First-principles data

Formula & Space group & Theory & Calculated smallest direct gap [eV] \\
\hline
KO$_{2}$Ta & P6$_{3}$/mmc, #194 & DD-r2SCANH & 2.271 \\
MoWTe4 & P-6m2 & r2SCAN+rVV10 & 0.967 \\